Computed values

[PBE] YIr₄Cd in F4̄3m: magnetization M = 0.00 μ_B/atom
[a learned potential, at 300 K with vibrations, on a structure that the potential relaxed and DFT didn't] Cu₂Ge₂SiAs₄ in I4̄m2: MLIP atomic volume at room temperature with phonon contributions = 20.92 Å3/atom
[DD-RSH-CAM with spin-orbit coupling] ZnGaSiAs3 in Cm: calculated DD-RSH-CAM E_g(min. direct) − E_g(fundamental) = 0.20 eV
[the Bethe-Salpeter equation (on r2SCAN's bands)] SrZnCl₄ in I4₁/a: lowest singlet exciton binding energy from the Bethe–Salpeter equation = 0.922 eV, first bright exciton energy above S_1 = 0.000 meV, energy spacing from the lowest singlet exciton (S_1) to the first nondark one = 0.000 meV, total oscillator strength of the lowest bright exciton = 3.57 per nm³, lowest bright exciton oscillator strength for optimally polarised light = 5.4 per nm³, energy of the lowest singlet exciton relative to the lowest triplet = 415.4 meV